clean (111) facet of Cu, reaction SiMe2Cl2 → SiC2H6Cl* + Cl* (SiMe2Cl2 = dichlorodimethylsilane), at a gas pressure of 10 Pa, in a 0.88 nm² simulation cell | transition-state theory on r²SCAN+rVV10 (remark: this method missed its lab check on sticking probabilities) | Arrhenius parameter E_a for the rate constant from the adsorbed state at 250 °C 0.88 eV | log10 of the prefactor of the reaction from the adsorbed state in s⁻¹ at 250 °C 12.4 | log k (base 10, k in s⁻¹) for the surface reaction from the adsorbed state at 250 °C 3.9 | decadic logarithm of the reverse reaction rate constant, k in s⁻¹, at 250 °C -2.1 | log10 of the forward rate per site in s⁻¹ at 250 °C, ignoring the reverse reaction -3.4
clean (110) facet of W, reaction Ru(acac)3 → C15H20O6Ru* + H* (by C-H scission; Ru(acac)3 = tris(acetylacetonato)ruthenium), at a gas pressure of 10 Pa, in a 1.48 nm² simulation cell | transition-state theory on r²SCAN+rVV10 (remark: this method missed its lab check on sticking probabilities; a lower path may exist; crowded by its periodic images; the adsorbed molecule has a nearly broken bond) | Arrhenius parameter E_a for the rate constant from the adsorbed state at 250 °C 2.11 eV | log10 of the prefactor of the reaction from the adsorbed state in s⁻¹ at 250 °C 14.6 | log k (base 10, k in s⁻¹) for the surface reaction from the adsorbed state at 250 °C -5.8
amorphous HfO2 surface bearing 6.7 OH groups per nm², reaction Hf(NMe2)4 → HfC8H24N4(H)* (in which the surface's O-H bond parts, with what it took from the surface in brackets; Hf(NMe2)4 = tetrakis(dimethylamido)hafnium) at a full inhibitor layer of 1-octanethiol (bound by OctSH + OH* → C8H17S* + H2O; 4.2 per nm²), less one molecule per cell,, at a gas pressure of 10 Pa, in a 1.19 nm² simulation cell | transition-state theory on HSE06-D3(BJ)//r²SCAN+rVV10 (remark: not checked against measurements; from a constrained structure, not a true saddle; one patch of a glass that a learned potential made; the top may be a constrained point on the way into the layer; with estimated vibrations) | Arrhenius parameter E_a for the rate constant from the adsorbed state at 250 °C 0.69 eV | log k (base 10, k in s⁻¹) for the surface reaction from the adsorbed state at 250 °C 3.2 | decadic logarithm of the reverse reaction rate constant, k in s⁻¹, at 250 °C 3.0 | log10 of the forward rate per site in s⁻¹ at 250 °C, ignoring the reverse reaction -5.5
α-cristobalite SiO2(101) with 4.9 Cl per nm², reaction MoOCl4 → MoOCl4(Cl)* (in which the surface's Si-Cl bond parts, with what it took from the surface in brackets), 1.63 nm² cell, gas at 10 Pa | transition-state theory on optB88-vdW//r²SCAN+rVV10 (remark: r2SCAN+rVV10 missed its lab check on sticking probabilities) | Arrhenius parameter E_a for the rate constant from the adsorbed state at 250 °C 1.34 eV | log k (base 10, k in s⁻¹) for the surface reaction from the adsorbed state at 250 °C -1.5 | decadic logarithm of the reverse reaction rate constant, k in s⁻¹, at 250 °C 1.4 | log10 of the forward rate per site in s⁻¹ at 250 °C, ignoring the reverse reaction -9.4
bare TiN(100), reaction Ru(tmm)(CO)3 → Ru(tmm)(CO)2* + CO* (Ru(tmm)(CO)3 = tricarbonyl(trimethylenemethane)ruthenium) at a full inhibitor layer of iodoethane (bound by EtI → C2H5* + I*; 1.7 per nm²), less one molecule per cell,, 1.78 nm² cell, gas at 10 Pa | transition-state theory on optB88-vdW//r²SCAN+rVV10 (remark: not checked against measurements; an unconfirmed saddle; its electronic state is in doubt; with estimated vibrations) | Arrhenius parameter E_a for the rate constant from the adsorbed state at 250 °C 0.73 eV | log k (base 10, k in s⁻¹) for the surface reaction from the adsorbed state at 250 °C 6.1 | decadic logarithm of the reverse reaction rate constant, k in s⁻¹, at 250 °C 0.1 | log10 of the forward rate per site in s⁻¹ at 250 °C, ignoring the reverse reaction 2.0
(0001)-oriented wurtzite ZnO with a hydroxyl-terminated surface carrying 5.6 bridged OH groups/nm², reaction Ru(dmbd)(CO)3 → RuC9H10O3* (in which the surface's O-H bond parts; Ru(dmbd)(CO)3 = tricarbonyl(2,3-dimethylbutadiene)ruthenium), at a gas pressure of 10 Pa, in a 1.08 nm² simulation cell | transition-state theory on optB88-vdW//r²SCAN+rVV10 (remark: r2SCAN+rVV10 missed its lab check on sticking probabilities; a lower, reacted state exists; the polar slab has an unscreened field) | Arrhenius parameter E_a for the rate constant from the adsorbed state at 250 °C 0.56 eV | log k (base 10, k in s⁻¹) for the surface reaction from the adsorbed state at 250 °C 6.4 | decadic logarithm of the reverse reaction rate constant, k in s⁻¹, at 250 °C 6.7 | log10 of the forward rate per site in s⁻¹ at 250 °C, ignoring the reverse reaction -0.1
clean (0001) facet of Ru, reaction Hf(NMe2)4 → C8H23HfN4* + H* (by C-H scission; Hf(NMe2)4 = tetrakis(dimethylamido)hafnium) at a full inhibitor layer of 1-hexene (bound by BuCHCH2 → C6H11* + ½ H2; 4.4 per nm²), less one molecule per cell,, at a gas pressure of 10 Pa, in a 1.57 nm² simulation cell | transition-state theory on r²SCAN+rVV10 (remark: not checked against measurements; with estimated vibrations) | Arrhenius parameter E_a for the rate constant from the adsorbed state at 250 °C 0.97 eV | log10 of the prefactor of the reaction from the adsorbed state in s⁻¹ at 250 °C 8.6 | log k (base 10, k in s⁻¹) for the surface reaction from the adsorbed state at 250 °C -0.7 | decadic logarithm of the reverse reaction rate constant, k in s⁻¹, at 250 °C 6.7 | log10 of the reactive sticking coefficient at 250 °C -10.7
Si(110), with one H on each top Si atom, reaction Si-H* + Hf(MeCp)2Me(OMe) → Si-Hf(MeCp)2(OMe)* + CH4 (Hf(MeCp)2Me(OMe) = methoxo(methyl)bis(methylcyclopentadienyl)hafnium), 1.25 nm² cell, gas at 10 Pa | transition-state theory on r²SCAN+rVV10 (remark: this method missed its lab check on sticking probabilities) | Arrhenius parameter E_a for the rate constant from the adsorbed state at 250 °C 1.47 eV | log10 of the prefactor of the reaction from the adsorbed state in s⁻¹ at 250 °C 11.8 | log k (base 10, k in s⁻¹) for the surface reaction from the adsorbed state at 250 °C -2.3 | decadic logarithm of the reverse reaction rate constant, k in s⁻¹, at 250 °C -2.5 | log10 of the reactive sticking coefficient at 250 °C -16.0
OH-covered Cu2O(100) (5.6 bridging OH per nm²), a model for native Cu oxide, reaction O-H* + hexyne → O-(hexyne·H)* (with one of the surface's O pulled off it and onto the C; hexyne = 3-hexyne), at a gas pressure of 10 Pa, in a 1.43 nm² simulation cell | transition-state theory on optB88-vdW//r²SCAN+rVV10 (remark: r2SCAN+rVV10 missed its lab check on sticking probabilities; a lower path may exist) | Arrhenius parameter E_a for the rate constant from the adsorbed state at 250 °C 1.36 eV | log k (base 10, k in s⁻¹) for the surface reaction from the adsorbed state at 250 °C -1.8 | decadic logarithm of the reverse reaction rate constant, k in s⁻¹, at 250 °C -5.5 | log10 of the reactive sticking coefficient at 250 °C -11.8
amorphous Al2O3 surface bearing 7.2 OH groups per nm², reaction O-H* + RuO4 → O-RuO3(OH)*, at a gas pressure of 10 Pa, in a 1.11 nm² simulation cell | transition-state theory on optB88-vdW//r²SCAN+rVV10 (remark: r2SCAN+rVV10 missed its lab check on sticking probabilities; includes a surface proton's move; one patch of a glass that a learned potential made; the slab has a lower form) | Arrhenius parameter E_a for the rate constant from the adsorbed state at 250 °C 1.41 eV | log k (base 10, k in s⁻¹) for the surface reaction from the adsorbed state at 250 °C -1.7 | log10 of the forward rate per site in s⁻¹ at 250 °C, ignoring the reverse reaction -6.2
m-ZrO2(-111), hydroxylated with 4.5 μ2-OH per nm², bearing the product of O-H* + MoOCl4 → O-MoOCl3* + HCl, reaction MoOCl3* + H2 → MoHOCl2* + HCl, at a gas pressure of 10 Pa, in a 1.33 nm² simulation cell | transition-state theory on HSE06-D3(BJ)//r²SCAN+rVV10 (remark: not checked against measurements) | Arrhenius parameter E_a for the rate constant from the adsorbed state at 250 °C 1.21 eV | log k (base 10, k in s⁻¹) for the surface reaction from the adsorbed state at 250 °C -0.1 | decadic logarithm of the reverse reaction rate constant, k in s⁻¹, at 250 °C 9.5 | log10 of the reactive sticking coefficient at 250 °C -13.2
a-Si3N4 surface bearing 4.3 NH2 groups and 4.3 NH groups per nm², reaction N-H* + Cu(hfac)2 → N-Cu(hfac)* + Hhfac (Cu(hfac)2 = bis(hexafluoroacetylacetonato)copper), at a gas pressure of 10 Pa, in a 2.33 nm² simulation cell | transition-state theory on optB88-vdW//r²SCAN+rVV10 (remark: r2SCAN+rVV10 missed its lab check on sticking probabilities; a lower, reacted state exists; an unconfirmed saddle; its edge-sharing tetrahedra may be unusually reactive; one patch of a glass that a learned potential made; the saddle may be that of another motion; the slab has a lower form; with estimated vibrations) | Arrhenius parameter E_a for the rate constant from the adsorbed state at 250 °C 1.19 eV | log k (base 10, k in s⁻¹) for the surface reaction from the adsorbed state at 250 °C 1.2 | decadic logarithm of the reverse reaction rate constant, k in s⁻¹, at 250 °C 8.9 | log10 of the reactive sticking coefficient at 250 °C -1.0
pristine TiC(100), reaction Hf(NEtMe)4 → Hf(NEtMe)3* + NEtMe* (Hf(NEtMe)4 = tetrakis(ethylmethylamido)hafnium), at a gas pressure of 10 Pa, in a 1.21 nm² simulation cell | transition-state theory on optB88-vdW//r²SCAN+rVV10 (remark: r2SCAN+rVV10 missed its lab check on sticking probabilities; a higher saddle may lie on the way; crowded by its periodic images) | Arrhenius parameter E_a for the rate constant from the adsorbed state at 250 °C 0.90 eV | log k (base 10, k in s⁻¹) for the surface reaction from the adsorbed state at 250 °C 5.3 | decadic logarithm of the reverse reaction rate constant, k in s⁻¹, at 250 °C 4.6 | log10 of the forward rate per site in s⁻¹ at 250 °C, ignoring the reverse reaction 4.0
native W oxide modelled as amorphous WO3 at an OH density of 4.1 nm⁻², after the reaction O-H* + MoOF4 → O-MoOF3* + HF, reaction MoOF3* + H2 → MoHOF2* + HF, at a gas pressure of 10 Pa, in a 1.46 nm² simulation cell | transition-state theory on r²SCAN+rVV10 (remark: not checked against measurements; one patch of a glass that a learned potential made; the precursor's own reaction is doubtful) | Arrhenius parameter E_a for the rate constant from the adsorbed state at 250 °C 1.37 eV | log10 of the prefactor of the reaction from the adsorbed state in s⁻¹ at 250 °C 10.2 | log k (base 10, k in s⁻¹) for the surface reaction from the adsorbed state at 250 °C -3.0 | decadic logarithm of the reverse reaction rate constant, k in s⁻¹, at 250 °C 11.8 | Arrhenius desorption energy E_des of the gaseous product, T = 250 °C 0.43 eV | log10 of the attempt frequency for desorption of the volatile product in s⁻¹ at 250 °C 15.1
clean TiSi2(001) with the C54 structure, reaction Ru(acac)3 → C15H20O6Ru* + H* (by C-H scission; Ru(acac)3 = tris(acetylacetonato)ruthenium), at a gas pressure of 10 Pa, in a 1.57 nm² simulation cell | transition-state theory on rev-vdW-DF2//r²SCAN+rVV10 (remark: this method missed its lab check on sticking probabilities; crowded by its periodic images; other bonds change too; the adsorbed molecule has a nearly broken bond; the slab has a lower form) | Arrhenius parameter E_a for the rate constant from the adsorbed state at 250 °C 0.90 eV | log k (base 10, k in s⁻¹) for the surface reaction from the adsorbed state at 250 °C 4.2
Ge(100)-(2×1):H with one H per dimer atom, reaction Ge-H* + PH2(tBu) → Ge-PH(tBu)* + H2 (PH2(tBu) = (tert-butyl)phosphine), at a gas pressure of 10 Pa, in a 1.28 nm² simulation cell | transition-state theory on HSE06-D3(BJ)//r²SCAN+rVV10 (remark: r2SCAN+rVV10 missed its lab check on sticking probabilities; with estimated vibrations) | Arrhenius parameter E_a for the rate constant from the adsorbed state at 250 °C 1.85 eV | log k (base 10, k in s⁻¹) for the surface reaction from the adsorbed state at 250 °C -5.9 | decadic logarithm of the reverse reaction rate constant, k in s⁻¹, at 250 °C -7.0 | log10 of the reactive sticking coefficient at 250 °C -18.5